| crystal | system | method | remark | result |
|---|---|---|---|---|
| the Σ25 (534)[11-2] symmetric tilt grain boundary in bcc Nb | - | r²SCAN + Landauer transport | this method missed its lab check; may depend on the cell's size; the boundary changed form in its last relaxation; may not be converged | specific resistance 0.596 fΩ m²; mean electron reflection probability 52.8 %; G/A (Landauer) 0.8847 ×10¹⁵ S/m² |
| amorphous In-Ga-Zn-O (In:Ga:Zn = 4:2:3) | In atom (bonded to 5 O; 3.21 Å from the defect) at interstitial H (charge -1; as H on metal; nearest metals Zn at 1.7 Å, In at 2.0 Å, Ga at 2.5 Å, Zn at 3.0 Å and In at 3.1 Å) | LAK on r²SCAN geometries | such values missed their lab check, which had only other elements; a learned potential made the glass; usually not the lowest form at this charge; includes a lasting rearrangement of the glass | ¹¹⁵In C_Q 269 MHz |